DFT results

We ran r2SCAN on a FePt3(100) slab [I4/mmm] (t_film = 5.8 Å) and found that its surface energy per unit area is 2.14 J/m2. When a neutral I vacancy (next to 1 I and 3 Sr) in SrI4 [P-1] (30-atom cell) is calculated with HSE06, the calculated largest E_g near the Fermi energy is 1.467 eV, the calculated energy gap between occupied and unoccupied states is 1.467 eV, the net spin magnetic moment per cell is 1 μ_B and the largest single-site spin moment (m_max) is 0.439 μ_B. We ran r2SCAN on a slab model of the (10-11) surface of IrPd2Sn4 (~11 Å thick, indexed on the ordered crystal's axes) and found that its density of states within about 0.2 eV of the Fermi energy is 0.497 states/eV per atom. We ran LAK on a RbSrCl2Br(101) slab [P4/mbm] (t_film = 9.4 Å) and found that its electron affinity (EA) is 2.33 eV. We ran HSE06 on SrCF [C2/m] and found that its V/N is 17.8 Å³/atom. When a NbWMo2(110) slab [F-43m] (t_film = 9.0 Å) is calculated with PBEsol, the surface energy per unit area is 3.10 J/m2. We ran PBEsol on Fe8Si7Ge [R3] and found that its V/N is 10.8 Å³/atom. When AgSn4Sb5 [I4/mmm] is calculated with LDA, the density of states within about 0.2 eV of the Fermi energy is 0.531 states/eV per atom. When La4SnPbO10 [P2/m] is calculated with MACE-MPA-0 (machine-learned potential), the V/N is 14.1 Å³/atom. We ran PBEsol on the neutral Mo vacancy (V_Mo) (next to 4 Ge, 8 Mo and 2 Ti) in TiMo5Ge2 [P-4m2] (32-atom simulation cell) and found that its density of states within about 0.4 eV of the Fermi energy is 0.571 states/eV per atom. We ran r2SCAN on a SrPbSe2(110) slab [P4/mmm] (t_film = 9.2 Å) and found that its ionization potential is 4.40 eV. When a WCo2Pt(100) slab [I-4m2] (t_film = 5.5 Å) is calculated with HSE06, the density of states within about 0.2 eV of the Fermi energy is 0.302 states/eV per atom, the near-E_F spin polarization is -1.04 % and the largest single-site spin moment (m_max) is 2.193 μ_B. When a neutral Ni-on-Zn antisite in Fe2NiZnN [P4/mmm] (30-atom cell, from the pure elements) is calculated with r2SCAN, the E_form is 0.35 eV. We ran HSEsol on a (010) film of Cd4ZnS5 (about 10 Å thick ({110} on the underlying cubic axes), with Te for the outermost S) and found that its calculated minimum direct energy gap is 1.579 eV. When the neutral vanadium vacancy (Vac_V) in Ti2VCN2 [I4/mmm] (30-atom host supercell, chemical potentials taken from the elemental phases) is calculated with HSE06 (remark: doubtful: it includes the strain energy of another functional's geometry), the E_form is 3.51 eV. When BaSrBiAt [R3m] is calculated with r2SCAN+D4+SOC, the calculated E_gap is 0.87 eV.